Computed values

Compound; Symmetry; measured; Method; Result
monoclinic Cd2(CN2)Br2; C2/m, monoclinic; -; r2SCAN meta-GGA; compression modulus 21 GPa
MnO; I4cm; MnO (manganosite, Fm-3m): density = 5.4 g/cm³; r²SCAN+U; "ρ_calc 3.95 g/cm3; decomposition energy ΔE_d (compound minus competing phases) 89 meV per atom"
trigonal ReFe3Si2; P-3m1, trigonal; -; r2SCAN meta-GGA; magnetization M 0.00 μB per atom
tetragonal Li2BeGeO4; I-4, tetragonal; -; r²SCAN+rVV10; volume per atom 9.2 Å³ per atom
tetragonal CuNiF4; I41md, tetragonal; -; r2SCAN meta-GGA; formation energy from the elements -2.03 eV atom⁻¹
monoclinic strontium metavanadate (SrV2O6); C2/m, monoclinic; -; r2SCAN meta-GGA; compression modulus 27 GPa
Bi4Te3Se3; R3m; -; r²SCAN+rVV10; formation energy from the elements -0.37 eV atom⁻¹
Sr2RuH6; Fm-3m; -; r2SCAN meta-GGA; formation energy from the elements -0.70 eV atom⁻¹
rhombohedral indium fluoride (InF3); R-3c, rhombohedral; formation enthalpy = -1189 kJ/mol; r2SCAN meta-GGA; formation energy from the elements -2.80 eV atom⁻¹
monoclinic V6S5Cl2; Cm, monoclinic; -; r2SCAN meta-GGA; "maximum atomic magnetic moment μ_max 2.32 μB; magnetic polarization J 0.00 T; energy change from FM to the most stable non-FM ordering -302 meV per magnetic atom"
KBaAs; P63/mmc; -; r2SCAN meta-GGA; ion-clamped dielectric constant (r²SCAN) 7.16
tetragonal NiMnTeO6; P42nm, tetragonal; -; r²SCAN+U; "maximum atomic magnetic moment μ_max 2.75 μB; magnetic polarization J 0.63 T; energy change from FM to the most stable non-FM ordering 11.5 meV per magnetic atom"
tetragonal NaPtAs; I41md, tetragonal; -; r2SCAN meta-GGA; magnetization M 0.00 μB per atom
tetragonal CsScF4; P4/mmm, tetragonal; -; DFT (PBE); magnetization M 0.00 μB per atom
monoclinic LuCu5S4; C2/c, monoclinic; LuCu5S4 (hexagonal Cu5RTe4 type): density = 5.6 g/cm³ (X-ray density); r2SCAN meta-GGA; "ρ_calc 6.25 g/cm3; E_coh 4.28 eV atom⁻¹"
NaBeSb; P63/mmc; density = 3.71 g/cm³ (Ni2In type, directly measured density); HSEsol; "calculated minimum direct energy gap 2.12 eV; ρ_calc 3.76 g/cm3; decomposition energy ΔE_d (compound minus competing phases) -5 meV per atom"